| compound | symmetry | method | heat of formation [eV atom⁻¹] |
|---|---|---|---|
| Sc2Cl2I3Br | P1, triclinic | PET-OMat-S+D3(BJ) (machine-learned potential) | -1.92 |